ScAl7N8 [Cm], K on Sc's site, an ordered alloy / r²SCAN / unpaired electrons (charge -1): 1 / unpaired electrons (charge -2): 0.0
AlN in the P63mc structure containing 6.7×10²⁰ tellurium impurities per cubic centimeter on 1.39% of the nitrogen lattice positions, periodic array of neutral dopants, at the undoped r2SCAN lattice, site symmetry m, no spin-orbit coupling / r²SCAN (remark: not checked against measurements; the valence band edge is ill-defined) / calculated mean energy of the minority-spin impurity band in the gap (above the valence band edge): 0.54 eV / calculated bottom of the minority-spin impurity band in the gap (above the valence band edge): 0.34 eV / calculated top of the minority-spin impurity band in the gap (above the valence band edge): 0.76 eV / filling of the minority-spin impurity band in the gap: 100 % / share on Te of the minority-spin impurity band in the gap: 39 % / share on Te's neighbors of the minority-spin impurity band in the gap: 7 %
amorphous InZnO_x (In/Zn = 1/3), Zn atom (bonded to 4 O; 3.85 Å from the defect) at an O vacancy (charge +2; the missing O was bonded to 4 Zn; nearest metals Zn at 1.8 Å, Zn at 1.9 Å, Zn at 2.0 Å, Zn at 2.1 Å and Zn at 3.0 Å) / HSE06 on r2SCAN geometries (remark: such values missed their lab check; a learned potential made the glass) / quadrupole coupling C_Q of ⁶⁷Zn: -22.4 MHz
amorphous mixed oxide of indium, gallium and zinc in the atomic proportions 5:1:6, O atom (bonded to 2 In and 2 Zn; 3.53 Å from the defect) at an O vacancy holding two H (charge +2; as one H on metal and a hydroxyl; the missing O was bonded to 4 Zn; nearest metals Zn at 1.9 Å, Zn at 1.9 Å, Zn at 2.0 Å, Zn at 2.0 Å and Ga at 3.6 Å) / HSE06 on r2SCAN geometries (remark: such values missed their lab check; a learned potential made the glass) / quadrupole coupling C_Q of ¹⁷O: -2.08 MHz
CCH$_{2}$CHCCCHCHC adsorbed on the Ir (100) facet / rev-vdW-DF2 (remark: this method missed its lab check) / formation energy (against CH4(g) and H2(g)): 6.64 eV
solid Os(C7H10)(C6H6) (C7H10 has SMILES CC1=CCCC=C1), molecular crystal, space group P212121, 4 formula units per primitive cell, hypothetical packing copied from the Ru analogue / r2SCAN-D4//rev-vdW-DF2 (remark: the same calculation in rev-vdW-DF2 missed its lab check on differences between like compounds) / sublimation enthalpy at 298 K: 87.9 kJ/mol
CuAu-I ordered InGaAs2 [P-4m2], S on As's site next to interstitial H, an ordered alloy, in its lowest form at each charge / DD-r2SCAN (remark: the pair may not be bound; not checked against measurements) / lowest principal value of the elastic dipole (positive if it expands the crystal) (charge +2, Fermi level at the valence band top): 1.3 eV / middle principal value of the elastic dipole (positive if it expands the crystal) (charge +2, Fermi level at the valence band top): 5.6 eV / highest principal value of the elastic dipole (positive if it expands the crystal) (charge +2, Fermi level at the valence band top): 10.9 eV
solid Cr(C9H10S)(CO)3 (C9H10S has SMILES CC1SCc2ccccc21), molecular crystal, space group P21, 2 formula units per primitive cell / PBE0-D4//rev-vdW-DF2 (remark: the same calculation in rev-vdW-DF2 missed its lab check on differences between like compounds) / static sublimation energy (no vibrations): 113.3 kJ/mol / sublimation enthalpy at 298 K: 107.7 kJ/mol / D4 dispersion part of the static sublimation energy: 102.9 kJ/mol
wurtzite GaN [P63mc], Sn on Ga's site next to interstitial H, in its lowest form at each charge / DD-r2SCAN (remark: the pair may not be bound; not checked against measurements) / relaxation volume (charge +2, Fermi level at the valence band top): 11.1 Å³ / relaxation volume (charge +2, Fermi level at the conduction band bottom): 23.1 Å³ / slope of the formation energy with tensile biaxial strain in the (001) plane (charge +2, Fermi level at the valence band top): -266 meV/% / slope of the formation energy with tensile strain under uniaxial stress along [100] (charge +2, Fermi level at the valence band top, minimum over orientations): -121 meV/% / slope of the formation energy with tensile strain under uniaxial stress along [100] (charge +2, Fermi level at the valence band top, maximum over orientations): -69 meV/%
amorphous mixed oxide of indium, gallium and zinc in the atomic proportions 2:1:3, Ga atom (bonded to 4 O; to 5 O without the defect; 2.41 Å from the defect) at an O vacancy (charge +2; the missing O was bonded to 1 In, 1 Ga and 2 Zn; nearest metals Zn at 2.1 Å, Zn at 2.3 Å, In at 2.4 Å, Ga at 2.4 Å and Zn at 3.3 Å) / LAK on r2SCAN geometries (remark: such values missed their lab check; a learned potential made the glass) / quadrupole coupling C_Q of ⁷¹Ga: -14.4 MHz
self-trapped holes (a peroxide at charge +2) in amorphous In-Ga-Zn oxide (In:Ga:Zn = 1:4:1), Fermi level at the conduction band minimum, against the perfect film / HSE (remark: a learned potential made the glass; not checked against measurements, and a related check on crystals missed) / standard deviation over sites at the top of the valence band of the formation energy (charge +2): 0.47 eV
vacancy-compensated Gd-doped Pca2₁ HfO$_{2}$, Gd on 6.25% of cation sites and vacancies on 1.56% of O sites, (001) film at -3% biaxial strain, one quasi-random Hf30Gd2O63 cell, uniform polarization reversal with oxygen crossing the cation planes, through Pbcm / DFT-LDA (remark: not checked against measurements) / energy of the reversed state relative to the start, with the dopants left in place: 2.4 meV per formula unit / spontaneous polarization (half the charge switched along c): 67.1 μC/cm²
amorphous mixed oxide of indium, gallium and zinc in the atomic proportions 10:1:1, In atom (neighbours O at 2.10, 2.15, 2.19, 2.29, 2.31 and 2.37 Å; nearest metal In at 3.32 Å), defect-free, quenched sample 6 / r2SCAN ΔSCF (remark: not checked against measurements; a learned potential made the glass) / core-level In 3d binding-energy shift (relative to its element's mean in the defect-free film): 0.14 eV
hexagonal La$_{2}$O$_{3}$(0001) hydroxylated to 10.0 OH groups/nm², Si atom (in SiH3; bonded to 3 H, and to O of the surface) of the adsorbed product of the step O-H* + SiH3(NiPr2) → O-SiH3* + HNiPr2, coverage 0.83 per nm² / r2SCAN on r2SCAN+rVV10 geometries (remark: one of several forms of this termination; the surface is metastable, as it has a lower form; the product may have lower forms) / Bader charge of Si (ground state): 2.79 e
excess Mo atom in non-crystalline MgSiO$_{3}$, charge +1, mean over cells / DD-PBE0 on r2SCAN geometries (remark: not checked against measurements; a learned potential made the glass; an electronic state is unsure) / barrier to migrate 10 Å from its lowest site: 2.91 eV
amorphous GaZnO_x (Ga/Zn = 2/1), Ga atom (bonded to 4 O; 3.54 Å from the defect) at an O vacancy (charge +2; the missing O was bonded to 3 Ga; nearest metals Ga at 2.5 Å, Ga at 3.3 Å, Zn at 3.3 Å, Zn at 3.4 Å and Ga at 3.5 Å) / LAK on r2SCAN geometries (remark: such values missed their lab check; a learned potential made the glass; includes a lasting rearrangement of the glass) / quadrupole coupling C_Q of ⁷¹Ga: -20.1 MHz